Simulation summary

According to PBEsol, Y2IrPdC [#123] has a B_0 of 134 GPa.
According to HSE06, Cs3SO4F [P-43m] has a cell volume per atom of 23.7 Å³ per atom.
According to r2SCAN, NbNi2 [#71] (remark: without LO-TO splitting) has a highest Γ-point phonon frequency of 239 1/cm.
According to r²SCAN+rVV10, Cu3Si [#221] has a cell volume per atom of 11.5 Å³ per atom.
According to r2SCAN, Ti2Pt2GeSi [#160] (-3% biaxial strain in the (0001) plane, other dimensions held) has an energy difference ΔE with respect to the unstrained lattice of 42.58 meV per atom and a mean in-plane stress (negative in compression) of -14.17 GPa.
At the PBEsol level, TaRuNiCu [#119] shows a frequency of the lowest Γ-point optical mode (negative values denote imaginary frequencies) of 133.9 1/cm, a phonon-induced electrical resistivity parallel to the basal plane at room temperature of 23.86 micro-ohm cm, a phonon-limited resistivity along the c axis at room temperature of 12.99 micro-ohm cm, a dimensionless electron–phonon coupling λ_el-ph of 0.353 and an electronic mean free path ℓ at room temperature of 6.198 nm.
At the r2SCAN level, SrGaInS4 [#125] shows a directionally averaged hole effective mass (harmonic mean) of 0.955 m₀.
According to LDA, MgCd3SeTeS2 [#38] has a B_0 of 56 GPa.
At the LDA level, W3MoTe8 [#187] shows a cell volume per atom of 24.2 Å³ per atom.
At the PBEsol level, W5Mo [#123] (remark: without LO-TO splitting) shows a highest Γ-point phonon frequency of 242 1/cm.
At the SCAN level, Ba2TlNbO6 [#225] (remark: doubtful) shows a directionally averaged hole effective mass (harmonic mean) of 0.656 m₀.
At the HSE06 level, Y2TeSe [#99] (on the lattice of In2TeSe) shows a calculated bandgap of 0.00 eV.
According to PET-MAD-S 1.6 (machine-learned potential), In2Au4SbBi [#69] has an E_f of -0.07 eV/atom.
At the GW (G₀W₀@PBEsol) level, Cs3Li3P2 [#166] (on the lattice of Cs3Li3As2) shows a calculated direct band gap of 2.316 eV.
At the SevenNet-l3i5 (machine-learned potential) level, Cs3Ag2Cl [#123] shows a cell volume per atom of 43.1 Å³ per atom.
At the PBEsol level, Y2VAsO8 [#119] shows a Hill shear modulus of 53.80 GPa, a Hill-averaged Young's modulus of 142.7 GPa, a c11 of 242.7 GPa, a c12 of 45.28 GPa and a c13 of 89.93 GPa.